Crystal, Space group, Method, Valence-band spin splitting Δ_v [meV], Valence-band spin-splitting constant [eV Å], Magnitude of the conduction-band spin splitting [meV], Spin-splitting parameter α of the conduction band [eV Å]
HfSnBr6, P-31c, r2SCAN with spin–orbit coupling, 0.00, 0.00, 0.00, 0.00
K6CaI8, Fm-3m, r2SCAN with spin–orbit coupling, 0.00, 0.00, 0.00, 0.00